Calculated properties

| compound | system | functional | Fermi-surface average of v_F [10⁵ m/s] | ħω_p (directional average) [eV] | product of resistivity and electron mean free path, averaged over directions [10⁻¹⁶ Ω m²] |
|---|---|---|---|---|---|
| body-centered cubic Ba | P = 3 GPa | DFT (PBEsol) | 4.441 | 3.856 | 16.14 |